Simulation summary

At the DFT (PBEsol) level, BaNbO$_2$N (#99) shows a theoretical density of 6.47 g/cc.